Calculated properties

crystal, space group, system, method, conduction-band effective mass [m_e]
monoclinic InGaS3 (indium gallium sulfide), C2/m, -0.5% isotropic strain within the (001) plane, r2SCAN meta-GGA, 0.15